Computed values

- KNa3TeO5 (C2/m, No. 12): r2SCAN+rVV10 shear modulus μ 24 GPa, modulus of elasticity 63 GPa
- Ba4Mo9S22 (P-1, No. 2): r2SCAN+rVV10 shear modulus μ 20 GPa, modulus of elasticity 53 GPa
- MnB2O4 (C2/c, No. 15): r2SCAN+U shear modulus μ 59.8 GPa, modulus of elasticity 159 GPa
- LiAg2AlF6 (Fm-3m, No. 225): r2SCAN meta-GGA shear modulus μ 32.4 GPa, modulus of elasticity 85 GPa
- NbMoC2 (R-3m): DFT (PBE) shear modulus μ 188 GPa, modulus of elasticity 470 GPa
- lanthanum titanium trioxide (R-3c, No. 167): r2SCAN+U shear modulus μ 69 GPa, modulus of elasticity 184 GPa
- KAu2I3 (C2/m, No. 12): r2SCAN+rVV10 shear modulus μ 3 GPa, modulus of elasticity 10 GPa
- EuRh2Ge2 (I4/mmm, No. 139): r2SCAN meta-GGA shear modulus μ 66 GPa, modulus of elasticity 164 GPa